Computed values

## rock-salt scandium monosulfide (Fm-3m)
a calculation of the electrons' pair interaction (RPA screening on LDA's bands) results
Fermi-surface-averaged screened Coulomb interaction μ: 0.27

## Sc3Se2S2 (C2/m)
a calculation of the electrons' pair interaction (RPA screening on LDA's bands) results
Fermi-surface-averaged screened Coulomb interaction μ: 0.25

## B2 RuGa (Pm-3m)
a calculation of the electrons' pair interaction (RPA screening on LDA's bands) results
Fermi-surface-averaged screened Coulomb interaction μ: 0.48

## Y2C electride (R-3m)
a calculation of the electrons' pair interaction (RPA screening on LDA's bands) results
Fermi-surface-averaged screened Coulomb interaction μ: 0.54